KNaMnH6 (space group F-43m) was studied in LDA (VWN), where its electron effective mass m* equals 2.23 mₑ.
The point defect Ag_Pt⁰ in PtAgF6 (platinum silver fluoride) (space group R-3, #148) (32-atom supercell, referenced to the pure elements) was studied in HSE (remark: doubtful: it includes the strain energy of another functional's geometry), where its energy of formation equals 2.26 eV.
Within r²SCAN, the point defect As_S (site 3 of 4) in Hf3PtS8 (hafnium platinum sulfide) (space group C2/m, #12) (1-in-24 replacement) is found to have a total spin moment ms of the cell of 1 Bohr magnetons and a highest spin moment of any atom of 0.312 Bohr magnetons.
The point defect Ni_Al (8-fold site) in Pd5Al3 intermetallic (space group Pbam, #55) (1-in-12 replacement) was studied in r²SCAN, where its a equals 5.374 angstrom, its b equals 10.55 angstrom, its lattice constant c equals 3.998 angstrom, its average distance from the dopant site to its 8 nearest neighbors equals 2.601 angstrom and its volume change per atom equals -0.829 %.